r²SCAN+rVV10 gives sodium yttrium neptunium selenide (Na4YNp3Se8) in R-3m, rhombohedral a field gradient Vzz (Y) of 0.69 ×10²¹ V/m² and a field gradient's asymmetry (Y) of 0.00.
r2SCAN meta-GGA predicts that potassium terbium molybdenum oxide (KTbMo2O8) in Pbcn, orthorhombic has an electrons per atom (filled shells, O 2p) of 4.8 and a band centre from the valence band top (filled shells, O 2p) of -2.00 eV.
r²SCAN+rVV10 shifted to the HSE06 gap gives sodium lead uranium selenide (Na3Pb2USe6) in C2/m, monoclinic a refractive index at long wavelengths of 2.71, an electronic permittivity of 7.37, a refractive index at 589 nm of 3.10, a birefringence at long wavelengths of 0.268, a birefringence at 589 nm of 0.465 and an onset of direct absorption at 1 per μm of 1.89 eV.
r2SCAN meta-GGA predicts that intermetallic Pd6AlSn in P4/mmm, tetragonal has an interband ε2 (0.5 eV) of 55, an interband ε2 (0.75 eV) of 31, an interband ε2 (1 eV) of 25, an interband ε2 (1.25 eV) of 32, an interband ε2 (1.5 eV) of 38 and an interband ε2 (2 eV) of 33.